Computed values

At the DFT (PBEsol) level, randomly distributed Mg_Ta substitutional defects in Ta [Im-3m, #229] (concentration of 6.0 per 100 host sites) shows a shortest Mg–Mg distance of 2.82 angstrom, a minimum Mg–Ta nearest-neighbor distance of 2.85 angstrom and a shortest Ta–Ta distance of 2.72 angstrom.
According to DFT (PBEsol), randomly distributed Mg_Al substitutional defects in AlNi [Pm-3m, #221] (6.1 defects per 100 lattice sites, i.e. 12% of the Al sublattice) has a shortest Mg–Mg distance of 2.83 angstrom, a minimum Mg–Al nearest-neighbor distance of 2.83 angstrom, a minimum Mg–Ni nearest-neighbor distance of 2.47 angstrom, a shortest Al–Al distance of 2.82 angstrom, a minimum Al–Ni nearest-neighbor distance of 2.39 angstrom and a shortest Ni–Ni distance of 2.68 angstrom.